First-principles data

Task: estimate the MACE-MPA-0 (machine-learned potential) result for an IrNiGe2(100) slab (space group Pmn21, No. 31) (5.4 Å thick film).
Answer: surface energy 1.4 J m-2

Task: estimate the optB88-vdW result for the (001) surface of AuGa (space group Pnma) (12.9 Å film) (remark: doubtful).
Answer: D(E) averaged from about 0.2 eV below to about 0.2 eV above EF 0.322 states/eV per atom

Task: estimate the rev-vdW-DF2 result for a neutral Ti-on-Nb antisite in TiNbCo4 (space group F-43m) (24-atom cell, from the pure elements) (remark: doubtful: it includes the strain energy of another functional's geometry).
Answer: formation energy E_f -0.5 eV

Task: estimate the GGA-PBEsol result for a LuNi2B2C(100) slab (space group I4/mmm, No. 139) (5.2 Å thick film) (remark: doubtful: it includes the strain energy of another functional's geometry).
Answer: surface energy 2.8 J m-2

Task: estimate the r²SCAN result for Pt7Au (space group Fm-3m, No. 225).
Answer: D(E) averaged from about 0.4 eV below to about 0.4 eV above EF 1.246 states/eV per atom

Task: estimate the vdW-DF-C09 result for a two-dimensional (2D) nanosheet of NbSTe (space group R3m, No. 160) (2 layers thick) (remark: doubtful).
Answer: work function φ 5.1 eV

Task: estimate the PET-OMAD-S+D3(BJ) (machine-learned potential) result for ordered In0.5Al0.125Ga0.375S0.375Se0.625 (space group Pm, No. 6).
Answer: B0 37 GPa

Task: estimate the r²SCAN result for the Si_Al defect in IrCuAl2 (space group Pmmm, No. 47) (doped with 25% silicon and biaxially strained by -3% in the (100) plane).
Answer: D(E) averaged from about 0.4 eV below to about 0.4 eV above EF 0.343 states/eV per atom

Q: What does PBE+D3 give for a two-dimensional (2D) nanosheet of monoclinic InSe (space group C2/m, No. 12) (4 layers thick)?
A: The IP is 5.4 eV.

Q: What does PET-MAD-S 1.6 (machine-learned potential) give for the V_Si^× defect in GeSiCSn (space group R3m, No. 160) (-2% biaxial epitaxial strain on (0001) (ordered-phase indexing), 28-atom simulation cell, elemental phases as reference)?
A: The formation energy E_f is 2.5 eV.

Q: What does GGA-PBEsol give for a Co2FeAl(110) slab (space group Fm-3m, No. 225) (8.0 Å thick film)?
A: The work function φ is 4.9 eV.

Task: estimate the GGA-PBE result for ordered Sr0.25Ca0.75Pb3 (space group Im-3m, No. 229).
Answer: volume 31 Å^3/atom

Q: What does GGA-PBEsol give for AgSbS2 (space group C2/c, No. 15)?
A: The ρ is 5.891 g/cm³, the average nearest-neighbor distance is 2.555 Å, the a is 7.745 Å, the lattice parameter b is 7.787 Å, the unit-cell parameter c is 6.674 Å and the ∠(a, c) of the conventional cell is 124.6 °.
In the lab, AgSbS2 (miargyrite, C2/c) shows a density of 5.26 g/cm³.

Q: What does GGA-PBEsol give for the Ni_Zn defect (site 1 of 5) in CdZn5O6 (space group P3m1, No. 156) (substitution level 1/15) (remark: doubtful: it includes the strain energy of another functional's geometry)?
A: The substitution energy is 2.4 eV.

Q: What does r²SCAN give for the V_Pd^× defect in Ti2IrPdSi4 (space group Pm, No. 6) (supercell size: 32 atoms)?
A: The mean outward NN displacement Δr around the defect is -0.172 Å and the maximum host-atom displacement Δr_max is 0.492 Å.

Task: estimate the PET-OMat-S (machine-learned potential) result for Sn2GeSeTe2 (space group P3m1, No. 156).
Answer: arithmetic mean of the Voigt and Reuss shear moduli 16.08 GPa, modulus of elasticity (Hill average) 40.67 GPa, elastic stiffness constant C11 62.40 GPa, elastic stiffness constant C12 18.68 GPa, elastic stiffness constant C13 19.90 GPa and elastic stiffness constant C33 31.37 GPa